Ru3WV2Si3 (Amm2) by DFT-r2SCAN -> ρ 9.102 g/cm3, mean distance to the closest neighbouring atom 2.439 Å, a 3.663 Å, b lattice parameter 10.72 Å, cell parameter along the c axis 6.254 Å, avg. NN distance at the V site (11 neighbors) 2.746 Å
W3TaSe6Te2 (P-6m2) by rev-vdW-DF2 -> V/N 21.9 Å^3/atom